Calculated properties

rhombohedral ordered Sc0.5Al0.5N (space group R3m), neutral missing Sc atom (site 1 of 2), 32-atom simulation cell; r²SCAN; mean outward NN displacement Δr around the defect: 0.199 angstrom; max. displacement of host atoms: 0.233 angstrom
Ba4TeSeI2 (space group Cmmm); r²SCAN; DOS near EF (about ±0.4 eV): 0.395 states/eV per atom
orthorhombic InAg3Mg2 (space group Cmmm), (0 1 0) surface plane, d_slab = 6.9 Å; r²SCAN; surface energy γ: 0.7 J m-2
TaCr2 (space group Fd-3m), Pt substituting for Ta, 1 in 8; MS1; DOS near EF (about ±0.4 eV): 0.887 states/eV per atom
tetragonal AlTlSe2 (space group I4/mcm); MACE-MPA-0 (machine-learned potential); mean atomic volume: 28 Å3/atom
Sr2Pd (space group I4/mcm), (101) surface, 7.6 Å film; HSE12s (remark: doubtful: it includes the strain energy of another functional's geometry); surface energy γ: 0.5 J m-2
La4GeAsS2 (space group P2/m), neutral La vacancy (next to 1 As, 2 Ge and 3 S), 32-atom cell; LDA; DOS near EF (about ±0.4 eV): 0.338 states/eV per atom
monoclinic Zr2HfCa3N6 (space group C2/m), (1 0 0) surface plane, d_slab = 7.0 Å; r²SCAN; conduction band minimum below the vacuum level: 2.2 eV
SnSi3C2Ge2 (space group Fmm2); HSE06; DOS near EF (about ±0.2 eV): 0.212 states/eV per atom
orthorhombic ordered Mg0.75Hg0.25S (space group Pmn21), substitutional Bi impurity at the Mg site (site 2 of 2), 1 in every 12 substituted; HSE06; calculated widest band gap in the vicinity of the Fermi level: 1.327 eV; calculated energy gap between occupied and unoccupied states: 1.036 eV; total magnetization of the cell: 1 Bohr magnetons; largest local spin magnetic moment μ_spin: 0.380 Bohr magnetons
triclinic Be4Sn4P6BiSb (space group P1); LAK (remark: doubtful: it includes the strain energy of another functional's geometry); ΔH_mix relative to Be2Sn2P3Sb (C2) and Be2Sn2P3Bi (C2): 0.574 meV atom⁻¹
monoclinic Hf4O3N2 (space group C2/m); PBEsol; ΔEf: -2.5 eV atom⁻¹
MgAg2SiS4 (space group I-42m), neutral Mg-on-Si antisite, 32-atom cell; r²SCAN0 (remark: doubtful); total magnetization of the cell: 2 Bohr magnetons
rhombohedral Ta4Hf3C7 (space group R-3m); r²SCAN; DOS near EF (about ±0.4 eV): 0.232 states/eV per atom
monoclinic Ge10SiC (space group Cm), neutral missing Ge atom (site 8 of 10), 36-atom simulation cell; AM05; DOS near EF (about ±0.4 eV): 0.174 states/eV per atom
orthorhombic ordered Hg0.5Zn0.5Se0.5Te0.5 (space group Pmn21); TM; DOS near EF (about ±0.2 eV): 0.023 states/eV per atom